HSE06 hybrid DFT gives a random substitutional alloy of (BixFe1−x)2S3 (x = 0.75) (space group P1) (remark: The cell didn't keep the structure that is given, since its atoms moved up to 1.2 Å from their sites, so its values are those of a distorted form) a theoretical Eg of 1.5 eV.
r²SCAN+rVV10 gives cubic Zn4TeSe3 (space group P-43m) a theoretical smallest valence-to-conduction band separation at the same k-point of 1.57 eV and a theoretical SOC-corrected band gap of 1.40 eV.
r²SCAN with HSE06 band edges gives F on Te's site in RuTe2 (space group Pa-3) (in the growth that favours it most) an E_form at the VBM (q = +1) of 1.30 eV, an E_form at the VBM (q = 0) of 2.04 eV and an E_form at the VBM (q = -1) of 3.44 eV.
r²SCAN+rVV10 predicts that rock-salt EuS (space group Fm-3m) has a minimum europium–sulfur bond distance d_min of 2.92 angstrom.
r2SCAN meta-GGA gives an orthorhombic Y2Rh2CuSi3(100) slab (space group Amm2) (YRhSi2-terminated, with YRhCuSi beneath and, on the other side, YRhCuSi-terminated, with YRhSi2 beneath) an average surface formation energy of 1.99 J/m² and an average of the principal surface stresses (mean of both faces, tension positive) of 1.2 N/m.
r²SCAN with HSE06 band edges predicts that the N_S defect in orthorhombic CuGaSeS (space group I2_12_12_1) has an E(0/-) - E_VBM of 0.16 eV and an E_CBM - E(0/-) of 1.58 eV.
r2SCAN meta-GGA predicts that the (131) surface of ZnTa2O6 (space group Pbcn) (ending in 2 O over O and 2 O, from the bulk band edges) has an E_vac − E_CBM of 4.2 eV.
r2SCAN meta-GGA gives a Ni2In-type MnNiGe(0001) slab (Mn-terminated, with NiGe beneath) a work function Φ of 3.3 eV.
r²SCAN+rVV10 with HSE06 band edges predicts that the F_Se defect in cubic Mg3ZnSe4 (space group P-43m) (remark: further charges may be stable) has a no-phonon line energy for hole trapping by the defect in charge state -1 of 2.60 eV, a reorganisation energy λ for hole capture by a centre of charge -1 of 1.05 eV, an average phonon energy for hole capture in charge state -1 of 24 meV, a lower limit of the Huang-Rhys parameter for hole capture at q = -1 of 43.3, a classical barrier ΔEb for non-radiative hole capture in the -1 charge state of 0.57 eV and a PL band maximum ħω_max for radiative capture of a VBM hole in charge state -1 of 1.55 eV.
r²SCAN+rVV10 with HSE06 band edges predicts that the V_H defect in monoclinic C7H6Cl2N4 (space group P2_1/c) (Wyckoff 4e, x = 0.23, y = 0.15, z = 0.2, equilibrated with the competing phases the compound would decompose into) (remark: further charges may be stable) has an E_form at the VBM (q = 0) of 0.65 eV.
HSE06 hybrid DFT gives the Y_i defect in orthorhombic YAgSe2 (space group P2_12_12_1) (remark: From another starting structure this defect rearranged the whole cell, so a lower form exists, its energies are upper limits, and its levels may be wrong) an E(3+/2+) - E_VBM of 1.44 eV, an E_CBM - E(3+/2+) of 0.61 eV, an E(2+/+) - E_VBM of 1.86 eV, an E_CBM - E(2+/+) of 0.20 eV, an E(+/0) - E_VBM of 1.91 eV and an E_CBM - E(+/0) of 0.15 eV.
r²SCAN with HSE06 band edges gives the H_i defect in majindeite (Mg2Mo3O8) (at the chemical potential limit most favorable to the defect) an E_form at the VBM (q = +1) of -0.67 eV, an E_form at the VBM (q = 0) of 1.07 eV and an E_form at the VBM (q = -1) of 3.70 eV.